Crystal & Space group & System & Theory & Surface energy [J/m²] \\
\hline
tetragonal Ba$_2$FO$_3$Sc & I4mm, tetragonal & (100) face, Ba2FO3Sc-terminated, with Ba2FO3Sc beneath & r2SCAN & 0.86 \\